First-principles data

crystal, space group, case, theory, remark, effective mass of electrons [m_0]
ordered GeSe₀.₅Te₀.₅, -, "2D sheet, uniaxial strain of +1% in the sheet plane, transverse to the shortest primitive vector", r2SCAN+rVV10, -, 0.59
Li2AgAl3O6, C2/m, -, PBE, -, 0.45
ordered Ge₀.₅Si₀.₅O₂, No. 5, -1% [001] uniaxial strain, PBE+D3(BJ), -, 0.65
rock-salt RbBr, No. 225, pressurized to 3 GPa, PBE+SOC, -, 0.36
ordered Ta₀.₂₅Nb₀.₇₅N, No. 5, -, LDA, "doubtful: the k-points may have missed a band edge, or a crossing of bands", 0.48
Al2 La1 Lu1 O6, No. 164, -, r2SCAN, -, 0.40
Bi2 O9 Sr1 Ta2, No. 139, pressurized to 4 GPa, PBEsol, -, 0.41
B3 P1 Sb2, No. 156, -, PBEsol, -, 0.36